rhombohedral NbMoS$_{4}$ (R3m), [11$\bar{2}$0]–[1$\bar{1}$00] shear strain: +4.5% by rVV10 => near-Fermi-level density of states (DOS, window half-width ≈ 0.2 eV) 0.470 states/eV per atom, elastic strain energy 7.555 meV per atom, stress in shear 2.826 GPa
tetragonal CdTiO$_{3}$ (cadmium titanium oxide) (I4/mcm) by r²SCAN => electron effective mass m* 0.34 m0
monoclinic Cr$_{2}$ZrS$_{4}$ (C2/m), AFM stacking of FM (010) layers by r²SCAN => density ρ 4.167 g/cm³, mean NN distance 2.439 angstrom
orthorhombic LaSm$_{5}$IrSe$_{2}$ (Amm2) by GGA-PBEsol => magnetic moment 3.6 μB per atom
tetragonal Ti$_{2}$RhNiAg$_{2}$Al$_{2}$ (P4mm) by r²SCAN => near-Fermi-level density of states (DOS, window half-width ≈ 0.4 eV) 0.489 states/eV per atom, relative energy vs. P$\bar{4}$m2 ordering 67.60 meV per atom
trigonal Ga$_{2}$Al$_{4}$As$_{3}$Bi$_{3}$ (P3m1) by PET-OMat-S (machine-learned potential) => second-order elastic constant C$_{44}$ 24.52 GPa, Voigt-Reuss-Hill Poisson ratio ν$_{VRH}$ 0.263, aggregate compressional wave velocity V$_{P}$ 3.868 km s⁻¹, polycrystalline shear wave velocity 2.195 km s⁻¹, Debye temperature (elastic) 237.8 K
orthorhombic MgNbO$_{3}$ (Cmcm) by r²SCAN => formation energy -2.8 eV atom⁻¹
Ba2Sr2TiGeS8 (#6) by HSE => cell volume per atom 27 Å3/atom
tetragonal LiHg$_{2}$TlS$_{4}$ (I$\bar{4}$2m) by r²SCAN => hole conductivity effective mass (directional harmonic mean) 0.312 m0, VRH shear modulus G 14.26 GPa, VRH-averaged elastic modulus E 38.69 GPa, second-order elastic constant C$_{11}$ 53.46 GPa, second-order elastic constant C$_{12}$ 39.44 GPa
tetragonal BaScGeF (P4/nmm) by GGA-PBEsol => VRH shear modulus G 23.14 GPa, VRH-averaged elastic modulus E 58.95 GPa, second-order elastic constant C$_{11}$ 90.76 GPa, second-order elastic constant C$_{12}$ 22.83 GPa, second-order elastic constant C$_{13}$ 32.08 GPa
hexagonal VS (vanadium(II) sulfide) (P6$_{3}$mc), ferromagnetic alignment by r²SCAN => magnetic moment 1.5 μB per atom
monoclinic Sn$_{3}$Pb$_{5}$O$_{8}$ (Cm) by r²SCAN => electron effective mass m* 0.49 m0